Computed values

monoclinic (P21/c) Hf0.5Zr0.5O2 with Al on 6.25% of the cation sites, Si on 3.12% of the cation sites and compensating vacancies on 1.56% of the O sites, stress-free, one quasi-random Zr15Hf14Al2SiO63 cell by r²SCAN+rVV10 -> orientationally averaged static dielectric constant, clamped cell 17.9, lowest principal low-frequency permittivity at constant strain, electronic plus ionic 15.2, intermediate principal value of the clamped static dielectric tensor 18.2, largest principal static dielectric constant at fixed strain 20.3
aqueous-phase reaction of W(O)2(OH)(OW(O)2(OH)) with H2O to give two molecules of W(O)2(OH)2, 1 M undissociated species in pure water, implicit solvent only by PBE0-D3(BJ)/SMD//B3LYP-D4 (remark: checked against only a few measurements) -> reaction Gibbs energy ΔrG at 25 °C 3.6 kJ/mol
α-cristobalite SiO2(101) with 4.9 single silanols per nm², O atom (in C6H19HfInN3O2; bonded to H and In; accepting an H bond from O) of the adsorbed product of the step In-O-H* + Hf(NMe2)4 → In-O-Hf(NMe2)3* + HNMe2 (earlier: InMe3 binds at O-H and loses Me as CH4, then H2O replaces the grafted group's Me with OH, releasing CH4 (twice)), coverage 0.61 per nm² by r²SCAN ΔSCF on r²SCAN+rVV10 geometries (remark: its lab check passed, but had no case like this; the product may have lower forms) -> binding energy Eb of the oxygen 1s level with respect to the vacuum level of the surface without adsorbates (calibrated to one measured line) 537.30 eV, O 1s binding energy shift relative to the substrate peak -0.67 eV, initial-state contribution to the O 1s core-level shift relative to the substrate peak -0.39 eV, core-hole screening contribution to the O 1s BE shift relative to the substrate signal -0.28 eV
ScNiGa2 (space group Cmcm), structure optimized with r2SCAN, axes chosen so that b > c > a by LAK -> specific Sharvin conductance, (001) plane 0.392 ×10¹⁵ S/m², specific Sharvin conductance, (100) plane 0.577 ×10¹⁵ S/m², specific Sharvin conductance, (010) plane 0.400 ×10¹⁵ S/m², specific Sharvin conductance, (110) plane 0.562 ×10¹⁵ S/m², specific Sharvin conductance, (101) plane 0.543 ×10¹⁵ S/m², specific Sharvin conductance, (011) plane 0.438 ×10¹⁵ S/m²
amorphous InGaO_x (In/Ga = 3/1), In atom (bonded to 6 O; 2.97 Å from the defect) at interstitial H (charge -1; as H on metal; nearest metals In at 1.8 Å, In at 2.0 Å, Ga at 2.8 Å, In at 3.0 Å and Ga at 3.1 Å) by HSE06 on r²SCAN geometries (remark: such values missed their lab check, which had only other elements; a learned potential made the glass; usually not the lowest form at this charge) -> ¹¹⁵In C_Q 213 MHz
reaction Ru(C2H5)Cp(CO)2* + O* → Ru(C2H4)Cp(CO)2* + OH* on Ru(10-15) by rev-vdW-DF2 -> transition-state C–H bond length for the bond being broken 1.44 Å, length of the forming H-O bond in the transition state 1.25 Å, absolute value of the transition-state imaginary frequency, frozen slab 1581 1/cm, Bader charge on the adsorbate in the transition state (net) -1.69 e, ZPE correction to the forward barrier -0.09 eV
clean Pt(111), reaction [C5H6O2]H* + MoCl5 → [C5H6O2]MoCl4* + HCl at a full inhibitor layer of acetylacetone (enol) (bound by Hacac → C5H7O2* + ½ H2; 2.4 per nm²), 1.67 nm² surface unit cell by rev-vdW-DF2//r²SCAN+rVV10 (remark: not checked against measurements) -> TS energy relative to separated reactants 0.14 eV, activation barrier from the adsorbed state 0.81 eV, adsorbed-product state energy with respect to the isolated reactants -0.28 eV, overall reaction energy, separated reactants to separated products 0.14 eV
the gas-phase dissociative ionization e⁻ + NbS → Nb⁺ + S + 2 e⁻ by ωB97M-V//ωB97X-D3(BJ) (remark: not checked against measurements; unsure, as CCSD(T) disagrees; an atom's spin-orbit lowering may be too small) -> thermochemical onset at 0 K 11.76 eV
ZrSn2 (space group Fddd), r²SCAN geometry, a < b < c setting by HSE -> specific Sharvin conductance, (001) plane 0.370 ×10¹⁵ S/m², specific Sharvin conductance, (100) plane 0.447 ×10¹⁵ S/m², specific Sharvin conductance, (010) plane 0.388 ×10¹⁵ S/m², specific Sharvin conductance, (110) plane 0.430 ×10¹⁵ S/m², specific Sharvin conductance, (101) plane 0.423 ×10¹⁵ S/m², specific Sharvin conductance, (011) plane 0.411 ×10¹⁵ S/m²
SrTiO3 with the perovskite structure, (001) film coherently strained to CaRuO3, space group I4cm, pseudocubic axes with a ≤ b by PBEsol on r²SCAN+rVV10 geometries (remark: not checked against measurements) -> mean Born effective charge Z*aa of Sr 2.50 e, average Z*bb(Sr) 2.50 e, mean cc component of the Born effective charge tensor of Sr 2.63 e, mean Born effective charge Z*aa of Ti 7.22 e, average Z*bb(Ti) 7.22 e, mean cc component of the Born effective charge tensor of Ti 6.12 e
electron-impact cracking of MoBr5 gas to MoBr4⁺ + Br + 2e⁻ by ωB97M-V//ωB97X-D3(BJ) (remark: not checked against measurements) -> thermochemical onset at 0 K 9.60 eV
perovskite SrTiO3 with 1 Zr for Ti in 4 formula units, (110) film clamped to the lattice of SrRuO3, space group P1, pseudocubic axes a ≤ b by PBEsol on r²SCAN+rVV10 geometries (remark: not checked against measurements; for one orientation of the dopants) -> mean Born effective charge Z*aa of Sr 2.52 e, average Z*bb(Sr) 2.53 e, mean cc component of the Born effective charge tensor of Sr 2.55 e, mean Born effective charge Z*aa of Zr 6.53 e, average Z*bb(Zr) 6.47 e, mean cc component of the Born effective charge tensor of Zr 6.64 e
amorphous Si3N4 with 4.3 NH2 and 4.3 NH per nm², reaction N-H* + HfCl4 → N-HfCl3* + HCl at a full inhibitor layer of dichlorodimethylsilane (bound by SiMe2Cl2 + H* → SiC2H6Cl* + HCl; 2.6 per nm²), less one molecule per cell,, 1.16 nm² cell by ωB97M-V//r²SCAN+rVV10 (remark: not checked against measurements; its edge-sharing tetrahedra may be unusually reactive; one patch of a glass that a learned potential made; the slab has a lower form) -> overall reaction energy, separated reactants to separated products -0.30 eV
Au2TiAl (space group Fm-3m) by r²SCAN + SOC (remark: not checked against measurements; the lattice has imaginary phonons at 295 K in one or more functionals) -> product of bulk resistivity and electron mean free path, ρ₀λ, for constant mean free path 13.6 ×10⁻¹⁶ Ω m²
gaseous TiCp(NH2), name: amido(cyclopentadienyl)titanium by B2GP-PLYP-D3(BJ)//ωB97X-D3(BJ) (remark: not checked against measurements; a ground state's spin is unsure; more diffuse functions might bind the anion more; the ion is at best metastable) -> adiabatic electron affinity (EA_a) -0.11 eV, vertical electron detachment energy of the anion 0.01 eV
gas-phase reaction TeH(OH) → TeH + OH by ωB97M(2)//PBE0-D3(BJ) (remark: not checked against measurements; spin-orbit coupling is treated only roughly) -> ΔH_diss(298 K) of the bond 253.6 kJ/mol
RhSi (space group Pnma), B at an interstitial site by r²SCAN + defect scattering theory (remark: not checked against measurements; only the initial slope, as a whole at.% may add far less; may not be converged with the cell's size) -> direction-averaged residual resistivity per atomic percent in the dilute limit 130 μΩ cm per at.%, Δρ0,a/c in the dilute limit 268 μΩ cm per at.%, b-axis residual resistivity per atomic percent in the dilute limit 39.5 μΩ cm per at.%, specific residual resistivity along the c axis (dilute limit) 83.5 μΩ cm per at.%
pair of neutral Ca and Pb atoms in vacuum, lowest state found, E(AB) − E(A) − E(B) by scalar-relativistic MP2 (remark: not checked against measurements; lacks spin-orbit coupling, which matters here) -> pair interaction energy at an interatomic distance of 1 Å 193.7 eV, pair interaction energy at an interatomic distance of 1.1 Å 130.9 eV, pair interaction energy at an interatomic distance of 1.2 Å 89.81 eV, pair interaction energy at an interatomic distance of 1.3 Å 62.11 eV, pair interaction energy at an interatomic distance of 1.4 Å 43.16 eV, pair interaction energy at an interatomic distance of 1.5 Å 30.10 eV
clean Co(0001), ordered monolayer of the thiol C4H10S (R-SH → RS* + ½ H2, R = butyl) by BEEF-vdW on rev-vdW-DF2 geometries (remark: not checked against measurements; a small difference, which magnifies errors) -> ΔE per added molecule (3.81 → 4.76 molecules/nm², ΔE < 0 favorable) -1.4 eV, ΔE per added molecule (4.76 → 5.44 molecules/nm², ΔE < 0 favorable) -1.5 eV
conversion of [MoO2(OH)2(H2O)] to [MoO2(C6H4NO2)(OH)(H2O)] in water with uptake of C6H5NO2 and release of H2O, ligand, in any protonation state: picolinate by DLPNO-CCSD(T)/CBS//B3LYP-D4 plus ωB97M-V/SMD solvation with no outer waters (remark: not checked against measurements, and ωB97M-V/SMD's mean absolute error on binding constants is 8.1 log units) -> decimal logarithm of the equilibrium constant K at 25 °C 7.6
amorphous HfO2 with 6.7×10¹⁴ OH/cm², reaction [C5H7O2]* + Ru(EtCp)2 → EtCp* + [C5H7O2]Ru(EtCp)* (Ru(EtCp)2 = bis(ethylcyclopentadienyl)ruthenium) at a full inhibitor layer of acetylacetone (enol) (bound by Hacac + OH* → C5H7O2* + H2O; 3.3 per nm²), 1.19 nm² supercell, gas pressure 10 Pa by transition-state theory on optB88-vdW//r²SCAN+rVV10 (remark: not checked against measurements; crowded by its periodic images; from a constrained structure, not a true saddle; one patch of a glass that a learned potential made; with estimated vibrations) -> decadic logarithm of the rate coefficient in s⁻¹ for reaction out of the adsorbed state at 250 °C -30.0
one Zn atom on suspended graphene with a H-saturated double vacancy, each of its 4 edge atoms bearing one H by RPBE on r²SCAN+rVV10 geometries (remark: the same calculation in r2SCAN+rVV10 missed its lab check) -> binding energy at the most stable site, relative to the free atom (positive = bound) -0.11 eV, ETS (through-sheet penetration, free atom = 0) 3.14 eV, energy change from an adatom on the pristine sheet to the most stable site 0.01 eV, energy at the through-sheet saddle point with respect to an adatom on the defect-free sheet 3.04 eV
a proton bound to O at the 180° domain wall on (010) in polar orthorhombic (Pca21) HfO2, with the tetragonal pattern kept and the polar layers in register, charge +1, defect at (0.25, 0.75, 0.25) of the non-polar parent's cell, 3-fold O site, one defect per 53 Å² of wall by HSE06 on r²SCAN+rVV10 geometries (remark: not checked against measurements; the proton changes its anion as the wall passes; uncorrected for its images' field, which can attract the wall) -> absolute value of the defect energy difference between the two domains 0.008 eV
polar orthorhombic ZrO2(111) thin film (space group Pca2_1) with silicon-terminated CoSi2(111) top and bottom electrodes shorted together, idealized single-domain stack with sharp interfaces, film of 6 cation planes, its in-plane lattice imposed on CoSi2 (CaF2 prototype), polarization taken as the change from cubic fluorite by LDA on r²SCAN+rVV10 geometries (remark: not checked against measurements) -> through-thickness electric field in the film (positive along P, negative against it) 0.7 MV/cm